crystal, symmetry, method, largest spin moment on one atom [μB]
monoclinic Bi2Cr4O11, "C2/m, no. 12", PBE+U, 2.460
triclinic Ca4Fe7Ni2O17, "P1, no. 1", r2SCAN, 4.030